## CsFeSnS4 in Cm
r²SCAN linear response, Monte Carlo results
Néel temperature by linear response: 222 K

## Lu₃Pd₂PtP₃ in Amm2, #38
DFT-r2SCAN results
volume: 17.1 Å³/atom